Crystal  Symmetry  Case  Method  Remark  Directionally averaged hole effective mass (harmonic mean) [m₀]
ordered W0.25Mo0.75Te2  No. 25  -  LDA  doubtful  1.287
ordered In0.25Ga0.75P0.5As0.5  No. 25  (001) plane strained biaxially by +1%  BLYP  -  0.112